Within r2SCAN+rVV10, the reaction O-H* + Mo(C6H6)2 → O-Mo(C6H6)(C6H6·H)* at a full inhibitor layer of acetic acid (bound by AcOH + OH* → C2H3O2* + H2O; 3.4 per nm²) on a-SiO₂ slab with 4.1 surface OH per nm² (1.45 nm² cell) (remark: one patch of a glass that a learned potential made; the slab has a lower form) is found to have a reacting H-C distance at the transition state of 1.38 Å, a reacting Mo-O distance at the transition state of 2.62 Å, a reacting O-H distance at the transition state of 1.30 Å and a reacting Mo-C distance at the transition state of 2.31 Å. The reaction N-H* + Mo(MeCp)(CO)2(NO) → N-Mo(CO)2(NO)* + MeCpH (Mo(MeCp)(CO)2(NO) = dicarbonyl(methylcyclopentadienyl)(nitrosyl)molybdenum) at a full inhibitor layer of acetylacetone (enol) (bound by Hacac + NH2* → C5H7O2* + NH3; 3.4 per nm²), less one molecule per cell, on amorphous Si3N4 with 4.3 NH2 and 4.3 NH per nm² (1.16 nm² cell) was studied in r2SCAN+rVV10 (remark: an unconfirmed saddle; one patch of a glass that a learned potential made; the slab has a lower form), where its reacting H-C distance at the transition state equals 1.38 Å, its reacting Mo-N distance at the transition state equals 2.21 Å, its reacting N-H distance at the transition state equals 1.40 Å, its reacting Mo-C distance at the transition state (shortest of 5) equals 2.47 Å and its reacting Mo-C distance at the transition state (longest of 5) equals 3.90 Å.